Computed values

Task: estimate the PET-OMAD-S (machine-learned potential) result for SnAl7 [P4/mmm].
Answer: C44 27.02 GPa